TaCu$_{2}$ (space group Fd-3m, #227) by PBEsol+SOC → electronic DOS in a window of about ±0.2 eV centered on the Fermi energy 1.709 states/eV per atom